{"compound": "AgCuZnSiTe4(110) surface", "space_group": "I-4, #82", "system": "top layer a half-occupied layer of AgCuTe2, then Te, from the bulk band edges", "method": "HSE", "conduction band minimum below the vacuum level [eV]": 4.50}
{"compound": "Er3CuSiS7(10-10) surface", "space_group": "P6_3, #173", "system": "top layer S, then S and Er, from the bulk band edges", "method": "r²SCAN", "remark": "4f levels left out", "conduction band minimum below the vacuum level [eV]": 3.69}
{"compound": "Ba3Ta6Si4O26(0001) surface", "space_group": "P-62m, #189", "system": "top layer 6 O, then 3 Ta, from the bulk band edges", "method": "HSE", "conduction band minimum below the vacuum level [eV]": 4.45}
{"compound": "C16H12MnN2O4", "space_group": "P-1", "system": "(112) surface, ending in H (out of CH) over O (out of OH2), N, half a plane of C, H, 2 H (out of OH2), C (out of CH) and C, from the bulk band edges", "method": "HSE", "conduction band minimum below the vacuum level [eV]": 3.45}
{"compound": "Bi6SeO12(11-20) surface", "space_group": "R-3, #148", "system": "top layer Bi, then O and BiO, from the bulk band edges", "method": "r²SCAN", "conduction band minimum below the vacuum level [eV]": 2.65}
{"compound": "10H-SiC(10-10) surface", "space_group": "P3m1, #156", "system": "top layer SiC (out of Si3C3), then Si3C3, from the bulk band edges", "measured": "SiC (4H, P63mc): electron affinity 3.5 eV (300 K)", "method": "r²SCAN", "conduction band minimum below the vacuum level [eV]": 3.53}
{"compound": "double perovskite NaCa2IO6(011) surface", "system": "top layer a half-occupied layer of Na, then O, from the bulk band edges", "method": "r²SCAN", "conduction band minimum below the vacuum level [eV]": 1.56}
{"compound": "Ba3CaPdO6(11-20) surface", "space_group": "R-3c, #167", "system": "top layer 2 Ba, then 2 O, from the bulk band edges", "method": "HSE", "conduction band minimum below the vacuum level [eV]": 0.67}
{"compound": "CuAuF4(001) surface", "space_group": "P-1, #2", "system": "top layer Au, then F, from the bulk band edges", "method": "r²SCAN", "conduction band minimum below the vacuum level [eV]": 6.28}
{"compound": "ordered Ge0.3125Si0.6875(001) surface", "space_group": "P1, #1", "system": "top layer Ge, then Si, Ge and Ge, from the bulk band edges", "method": "HSE", "conduction band minimum below the vacuum level [eV]": 3.84}
{"compound": "LaAgTeS(10-14) surface", "space_group": "R-3m, #166", "system": "top layer AgS, then LaTe, from the bulk band edges", "method": "r2SCAN+rVV10", "conduction band minimum below the vacuum level [eV]": 3.19}
{"compound": "Y2ZrS5(110) surface", "space_group": "Pnma, #62", "system": "top layer S, then 2 S, from the bulk band edges", "method": "HSE", "conduction band minimum below the vacuum level [eV]": 4.10}
{"compound": "LaSb5O12", "space_group": "R-3m", "system": "(01-12) surface, ending in SbO3 over O, from the bulk band edges", "method": "HSE", "conduction band minimum below the vacuum level [eV]": 2.92}
{"compound": "ZnMnAl4Se8", "space_group": "P-4", "system": "(100) surface, ending in Se over Se (out of 3 Se) and ZnAl2, from the bulk band edges", "method": "HSE", "conduction band minimum below the vacuum level [eV]": 4.06}
{"compound": "Ca2Ti7O16", "space_group": "R-3", "system": "(02-21) surface, ending in O over 3 O and Ti, from the bulk band edges", "method": "HSE", "conduction band minimum below the vacuum level [eV]": 3.49}
{"compound": "Mn2Nb2O7(021) surface", "space_group": "C2/m, #12", "system": "top layer O, then O, from the bulk band edges", "method": "r2SCAN+U", "conduction band minimum below the vacuum level [eV]": 4.44}
{"compound": "PbSnTe2(01-18) surface", "space_group": "R3m, #160", "system": "top layer Te, then Pb, from the bulk band edges", "method": "HSE", "conduction band minimum below the vacuum level [eV]": 4.02}
{"compound": "K3Zr(SO4)F5·H2O(011) surface", "space_group": "P2_1/c, #14", "system": "top layer H, then K2F2 (out of K2O2F3), F (out of FH), O, a half-occupied layer of Zr2H2, F, K, H (out of FH), O2F (out of K2O2F3), FH and O, from the bulk band edges", "method": "HSE", "conduction band minimum below the vacuum level [eV]": -0.20}
{"compound": "ZnFe2(AsO4)2(OH)2(010) surface", "space_group": "P2_1/c, #14", "system": "top layer OH (out of FeAsO3H), then O, FeAsO2 (out of FeAsO3H), O, Zn, O and FeAsO3H, from the bulk band edges", "method": "HSE", "conduction band minimum below the vacuum level [eV]": 6.98}
{"compound": "Cu2ZnSiTe3S", "space_group": "Cm", "system": "(11-1) surface, ending in half a plane of Zn over S, from the bulk band edges", "method": "HSE", "conduction band minimum below the vacuum level [eV]": 4.51}
{"compound": "InSb2S4Cl", "space_group": "C2/m", "system": "(001) surface, ending in S over In, from the bulk band edges", "method": "r2SCAN+rVV10", "conduction band minimum below the vacuum level [eV]": 4.55}
{"compound": "Ag2S2O7", "space_group": "P-1", "system": "(010) surface, ending in O over O, from the bulk band edges", "method": "r²SCAN", "conduction band minimum below the vacuum level [eV]": 4.37}
{"compound": "C12H10N2O4SZn(001) surface", "space_group": "C2/c, #15", "system": "top layer H, then C, from the bulk band edges", "method": "HSE", "conduction band minimum below the vacuum level [eV]": 3.17}
{"compound": "Li2CuW2O8(101) surface", "space_group": "P-1, #2", "system": "top layer O, then Li, from the bulk band edges", "method": "r²SCAN", "conduction band minimum below the vacuum level [eV]": 5.59}
{"compound": "ordered GeTe0.8S0.2(010) surface", "space_group": "Imm2, #44", "system": "top layer GeTe, then GeTe, from the bulk band edges", "method": "r2SCAN+rVV10", "conduction band minimum below the vacuum level [eV]": 4.03}
{"compound": "2H-CuInO2(10-10) surface", "system": "top layer CuO2, then 2 In, from the bulk band edges", "method": "HSE", "conduction band minimum below the vacuum level [eV]": 4.20}
{"compound": "Al2SbP", "space_group": "I-42d", "system": "(101) surface, ending in half a plane of Sb over Al, from the bulk band edges", "method": "HSE", "conduction band minimum below the vacuum level [eV]": 3.62}
{"compound": "Sc6MoO12(0001) surface", "space_group": "R-3, #148", "system": "top layer 3 O, then 3 O and 3 Sc, from the bulk band edges", "method": "r²SCAN", "conduction band minimum below the vacuum level [eV]": 4.19}
{"compound": "Cu2CdGeS4", "space_group": "I-42m", "system": "(103) surface, ending in Cu over S, from the bulk band edges", "method": "HSE", "conduction band minimum below the vacuum level [eV]": 4.20}
{"compound": "Na3AlP2(010) surface", "space_group": "Ibam, #72", "system": "top layer Na, then P, from the bulk band edges", "method": "r²SCAN", "conduction band minimum below the vacuum level [eV]": 0.95}
{"compound": "zinc-blende InAs", "space_group": "F-43m", "system": "(110) surface, ending in InAs over InAs, from the bulk band edges", "measured": "electron affinity 4.9 eV (single crystal, (110) face, photoelectric threshold minus gap)", "method": "HSE", "conduction band minimum below the vacuum level [eV]": 4.77}
{"compound": "CuGa3As2Se2", "space_group": "P-4m2", "system": "(114) surface, ending in CuGa3As2Se2 over CuGa3As2Se2, from the bulk band edges", "method": "r²SCAN", "conduction band minimum below the vacuum level [eV]": 4.51}